Simulation summary

SCAN gives GeSi2 (space group I-4m2, #119) (-0.5% equibiaxial strain in (001)) an energy relative to the unstrained structure of 0.579 meV per atom and a mean in-plane stress (negative in compression) of -0.870 GPa.